Simulation summary

As2Ga3InPSb (space group Pm) by DFT-HSE06 (remark: doubtful: it includes the strain energy of another functional's geometry) => energy of mixing ΔE_mix (reference states: InGa3As2Sb2 and InGa3As2P2, both in space group Amm2) 25.91 meV per atom